Computed values

## Ti-Au compound TiAu₅ [Cmmm], 20 GPa
DFT-LDA results
magnetic moment: 0.00 μB/atom

## BaPb3Se4 [Cmmm]
DFT-LDA results
volume: 29.2 Å³/atom

## ScCa2BiO6 [R3]
r2SCAN+D3(BJ)-ATM results
remark: doubtful
hole mass (harmonic mean over directions): 2.930 m_e

## Pb₃ZnSe₃Te [R3m], fixed Pb₃CdSe₃Te cell
r2SCAN+rVV10 results
calculated band gap: 0.67 eV